crystal & case & method & remark & Ec − ε(−1/+1) [eV] \\
\hline
F_O defect in melt-quenched amorphous InGaZnO4 (quench rate: 3 K/ps) & where the removed O had bonds to Zn (1.96 Å), Ga (2.02 Å) and In (2.19 and 2.26 Å) & HSE06 & a learned potential made the glass; not checked against measurements; one site in one model; in a larger cell the conduction band may take its electrons & -0.58 \\